formula & system & functional & remark & result \\
\hline
amorphous Ga-Zn oxide (Ga:Zn = 1:5) & O atom (bonded to 1 Ga and 3 Zn at 1.85 to 2.09 Å), defect-free, quenched sample 5 & r²SCAN & such values missed their lab check; a learned potential made the glass; the sign means little, as η is near 1 & C_Q(¹⁷O) 2.79 MHz; quadrupole asymmetry parameter η 0.97 \\
antipolar orthorhombic (Pbca) ZrO2 with Se on 3.12% of the anion sites & Zr32O62Se2 supercell, cell shape and volume relaxed to zero stress & HSE06 on r2SCAN+rVV10 geometries & not checked against measurements & ΔE relative to the polar Pca2_1 phase -15.0 meV per formula unit \\